First-principles data

We ran rev-vdW-DF2 on the band of the Si-O stretch of O bonded to Si and Zr (one mode per cell) at the reacting site before the step Zr-O-H* + Hf(NMe2)4 → Zr-O-Hf(NMe2)3* + HNMe2 (earlier: ZrCl4 binds at O-H and loses Cl as HCl, then H2O replaces the grafted group's Cl with OH, releasing HCl (three times)) on α-cristobalite SiO2(101) surface with 4.9 single silanol groups per nm² (1.6 nm² cell) and found that its average length of the stretching bonds is 1.622 Å.